Calculated properties

Formula; Symmetry; Method; Remark; Result
Ba2Hg3Ga; Pmm2; r²SCAN; doubtful; density of states within about 0.2 eV of the Fermi level 0.531 states/eV per atom
TaZr2S6; P-3m1, #164; HSE06+D3(BJ); -; density of states within about 0.2 eV of the Fermi level 0.244 states/eV per atom
ZrNiCdAl; P-6m2, #187; HSEsol; -; density of states within about 0.2 eV of the Fermi level 0.311 states/eV per atom
KBaTa2O6; Fm-3m; HSE; -; "density of states within about 0.2 eV of the Fermi level 0.149 states/eV per atom; shear modulus (Hill average) 118.7 GPa; Young's modulus (Hill average) 298.6 GPa; elastic constant C11 412.6 GPa; elastic constant C12 102.2 GPa; elastic constant C44 99.10 GPa"